Calculated properties

r2SCAN+D3(BJ) predicts that Zr2TiSe6 in P-31m has a theoretical smallest direct gap of 0.839 eV.
r2SCAN+rVV10 predicts that a (100)-oriented monoclinic CoAu₃Cu₂Sn₆ surface in #12 (6.5 Å film) has a surface formation energy of 1.11 J/m2.
SevenNet-0 (machine-learned potential) gives BaMnIrAs2 in I-4m2 (remark: not the ground state) a K_0 of 55 GPa.
DFT-PBEsol gives a (11-20)-oriented hexagonal KBaSb surface in #194 (8.9 Å film) an E_vac − E_CBM of 2.60 eV.